Calculated properties

We ran r2SCAN meta-GGA on AlSbO4 in Pnc2 and found that its Pugh's ratio B/G is 1.75, its speed of longitudinal sound waves is 8.18 km/s, its S-wave velocity V$_S$ is 4.66 km/s, its mean sound velocity v$_m$ is 5.18 km/s, its θ$_D$ is 714 K and its glass limit of κ$_{lat}$ is 2.1 W m-1 K-1.
When AuPuSe$_3$Tl in #63 is calculated with HSE06 hybrid DFT, the calculated minimum direct band gap is 0.67 eV.
When Bi$_2$InMgO$_6$ in #146 is calculated with r2SCAN meta-GGA, the In quadrupolar coupling constant C$_Q$ (absolute value) is 61.9 MHz and the highest NQR transition frequency for In is 10.3 MHz.
When CsP$_2$S$_5$ScSe$_2$ in #5 is calculated with r2SCAN+rVV10 shifted to the HSE06 gap, the calculated optical absorption onset relative to E$_g$ is 0.33 eV, the threshold energy for direct absorption of 10 per micrometer is 3.72 eV, the α$_{direct}$ at λ = 589 nm is 0.00 per μm and the ideal solar cell efficiency for a 0.5 μm thick absorber with direct absorption only is 5.5 %.
We ran r2SCAN meta-GGA on CrPtRh$_2$ in #123 and found that its density of states at the Fermi energy including spin-orbit interaction is 0.99 per eV per atom and its cohesive energy with SOC is 5.02 eV atom⁻¹.
When HfAlB4 in P6/mmm is calculated with r2SCAN meta-GGA, the Al quadrupolar coupling constant C$_Q$ (absolute value) is 2.14 MHz, the highest NQR transition frequency for Al is 0.641 MHz, the principal EFG component V$_{zz}$ at the B site is 0.62 ×10²¹ V/m², the EFG asymmetry (B) is 0.00, the B quadrupolar coupling constant C$_Q$ (absolute value) is 0.608 MHz and the highest NQR transition frequency for B is 0.304 MHz.
We ran r2SCAN+rVV10 on Nb2PtSe4S2 in C2/m and found that its volume-normalised absorption cross-section of a small spherical particle in water over 400–700 nm is 7.7 μm²/μm³ and its volume-normalised absorption cross-section of a small spherical particle in water over 700–1350 nm is 4.4 μm²/μm³.
When Zr2VTe4 in C2/m is calculated with r2SCAN+rVV10, the elastic modulus c$_{44}$ is 50.5 GPa, the elastic modulus c$_{55}$ is 41.4 GPa, the elastic modulus c$_{66}$ is 41.1 GPa, the elastic modulus c$_{15}$ is -16.4 GPa, the elastic modulus c$_{25}$ is 8.4 GPa and the elastic modulus c$_{35}$ is 15.5 GPa.
When CrLi$_4$O$_6$Sc in #5 is calculated with r2SCAN+U shifted to the HSE06 gap, the refractive index n for 589 nm light polarised at 39° to the c axis is 2.32, the refractive index for 589 nm light polarised parallel to the b-axis is 2.58 and the refractive index at 589 nm in a direction 20° from the a axis is 2.86.
We ran r2SCAN+rVV10 on RhSb$_2$Sr$_2$ in #12 and found that its reflectance at 450 nm is 33 %, its reflectance at 550 nm is 34 %, its reflectance at 633 nm is 35 % and its reflectance at 650 nm is 36 %.
We ran r2SCAN+rVV10 on SrLaRh in R-3m and found that its La 5d electron count per atom (filled states) is 2.1, its occupied La 5d band centre relative to E$_F$ is -1.96 eV, its La 4f electron count per atom (filled states) is 0.2, its occupied La 4f band centre relative to E$_F$ is -2.21 eV, its Rh 4d electron count per atom (filled states) is 8.6 and its occupied Rh 4d band centre relative to E$_F$ is -2.37 eV.
We ran r2SCAN meta-GGA on Ag$_3$BaGa in #42 and found that its worst-axis ρ$_{0λ}$ is 27.5 ×10⁻¹⁶ Ω m².
We ran r2SCAN+U on Cl$_2$Cs$_3$F$_6$W in #12 and found that its Cs 5p electron count per atom (filled states) is 6.0, its DOS-weighted average of E − E$_{VBM}$ over occupied Cs 5p states is -6.89 eV, its W 5d electron count per atom (filled states) is 2.9, its DOS-weighted average of E − E$_{VBM}$ over occupied W 5d states is -5.72 eV, its Cl 3p electron count per atom (filled states) is 5.8 and its DOS-weighted average of E − E$_{VBM}$ over occupied Cl 3p states is -0.91 eV.
We ran HSE06 hybrid DFT on Sc7Cl10 in C2/m and found that its calculated E$_g$ is 0.53 eV.
We ran r2SCAN meta-GGA on the 99Ru Mössbauer parameters of Al$_4$MnRu$_3$ in #139 and found that its site-averaged isomer shift δ$_{IS}$ (rel. to Ru metal) is -0.39 mm/s.
When PdPt2In2 in C2/c is calculated with r2SCAN meta-GGA, the free-carrier plasma frequency is 4.91 eV, the rms band velocity at the Fermi level is 6.96 ×10⁵ m/s, the bulk resistivity × electron mean free path is 14.9 ×10⁻¹⁶ Ω m², the lowest Drude plasma frequency is 4.06 eV, the highest plasma frequency ω$_p$ in any direction is 5.73 eV and the ρλ product along the best axis is 11.5 ×10⁻¹⁶ Ω m².